{"formula": "short-circuited IrAl(001)/Ga₀.₆₇Sc₀.₃₃N(0001)/IrAl(001) capacitor with a wurtzite film and Ir-terminated electrodes", "case": "8 cation planes thick, ordered alloy with zigzag chains of the rarer cation, CsCl-type IrAl strained to fit the film, abrupt single-domain model", "xc": "r²SCAN+rVV10", "remark": "the same calculation in HSE06 missed its lab check", "electron Schottky barrier height with polarization pointing away from the interface [eV]": 2.10, "electron barrier height for polarization directed toward the interface [eV]": 1.91, "hole barrier height for polarization directed away from the interface [eV]": 1.38, "φBp at the interface where P points from the film into the electrode [eV]": 1.57}
{"formula": "wurtzite-phase AlN(0001) layer between two platinum (111) contacts held at the same potential", "case": "8 cation planes thick, fcc Pt strained to fit the film, abrupt single-domain model, with 1 N removed and 1 O added for each outermost cation at its top interface, polarized toward the top interface", "xc": "LDA on r²SCAN+rVV10 geometries", "remark": "the same calculation in HSE06 missed its lab check; an electrode reconstructed", "electron Schottky barrier height with polarization pointing away from the interface [eV]": 3.01, "electron barrier height for polarization directed toward the interface [eV]": 0.57, "hole barrier height for polarization directed away from the interface [eV]": 1.23, "φBp at the interface where P points from the film into the electrode [eV]": 3.66}
{"formula": "shorted FeCAP made of (001)-oriented Pca21 Hf₀.₅Zr₀.₅O₂ and (100)-oriented, oxygen-terminated RuO₂ electrodes", "case": "8 cation planes thick, ordered alloy, rutile RuO2 strained to fit the film, abrupt single-domain model, polarization counted from cubic fluorite, with 1/2 O removed and 1/2 N added for each outermost cation at its top interface, polarized away from the top interface", "xc": "LDA on r²SCAN+rVV10 geometries", "remark": "the same calculation in HSE06 missed its lab check; an electrode reconstructed; sensitive to spin", "electron Schottky barrier height with polarization pointing away from the interface [eV]": 2.46, "electron barrier height for polarization directed toward the interface [eV]": 1.56, "hole barrier height for polarization directed away from the interface [eV]": 1.51, "φBp at the interface where P points from the film into the electrode [eV]": 2.41}
{"formula": "a shorted capacitor of polar (Pca21) Hf0.5Zr0.5O2 (001) between Mo(110) electrodes", "case": "8 cation planes thick, ordered alloy, bcc Mo strained to fit the film, abrupt single-domain model, polarization counted from cubic fluorite, with Zr in place of all the outermost cations at its top interface, polarized toward the top interface", "xc": "r²SCAN+rVV10", "remark": "the same calculation in HSE06 missed its lab check", "electron Schottky barrier height with polarization pointing away from the interface [eV]": 1.67, "electron barrier height for polarization directed toward the interface [eV]": 2.17, "hole barrier height for polarization directed away from the interface [eV]": 2.95, "φBp at the interface where P points from the film into the electrode [eV]": 2.45}
{"formula": "a shorted capacitor of wurtzite Al0.67Sc0.33N (0001) between Ru(0001) electrodes", "case": "8 cation planes thick, ordered alloy with zigzag chains of the rarer cation, hcp Ru strained to fit the film, abrupt single-domain model, with 2/3 N added for each outermost cation at its top interface, polarized toward the top interface", "xc": "r²SCAN+rVV10", "remark": "the same calculation in HSE06 missed its lab check", "electron Schottky barrier height with polarization pointing away from the interface [eV]": 1.43, "electron barrier height for polarization directed toward the interface [eV]": 2.10, "hole barrier height for polarization directed away from the interface [eV]": 1.90, "φBp at the interface where P points from the film into the electrode [eV]": 1.23}
{"formula": "ferroelectric orthorhombic (Pca2_1) Hf₀.₅Zr₀.₅O₂(111) sandwiched between short-circuited Rh(111) electrodes", "case": "6 cation planes thick, ordered alloy, fcc Rh strained to fit the film, abrupt single-domain model, polarization counted from cubic fluorite, with 1 O removed for each outermost cation at its top interface, polarized away from the top interface", "xc": "TASK on r²SCAN+rVV10 geometries", "remark": "the same calculation in HSE06 missed its lab check", "electron Schottky barrier height with polarization pointing away from the interface [eV]": 1.95, "electron barrier height for polarization directed toward the interface [eV]": 2.50, "hole barrier height for polarization directed away from the interface [eV]": 3.37, "φBp at the interface where P points from the film into the electrode [eV]": 2.82}